Simulation summary

Crystal; System; Method; Remark; Average Be nearest-neighbor distance [Å]; Displacement of the Be atom from its ideal lattice site [Å]; Mean undoped-host bond length at the substitution site [Å]
InSb (F-43m) with Be on 1.56% of the In sites (2.3×10²⁰ cm⁻³); periodic array of neutral dopants, at the undoped r2SCAN+rVV10 lattice, site symmetry -43m; r2SCAN meta-GGA; not checked against measurements; 2.516; 0.00; 2.824
BAs (F-43m) with Be on 3.12% of the B sites (1.1×10²¹ cm⁻³); periodic array of neutral dopants, at the undoped r2SCAN lattice, site symmetry -43m; r2SCAN meta-GGA; not checked against measurements; 2.131; 0.00; 2.072